Computed values

- α-cristobalite SiO2(101) with 4.9 single silanols per nm², N atom (in a molecule with no bond to the surface; bonded to 2 C and Si; accepting an H bond from O) of intact adsorbed SiMe3(NMe2), coverage 0.61 per nm²: r²SCAN+rVV10 r(N-C) 1.47 Å, r(N-Si) 1.78 Å, acceptor···H separation in the H bond accepted from O–H 1.56 Å, z coordinate relative to the highest non-hydrogen atom of the slab without adsorbate 1.9 Å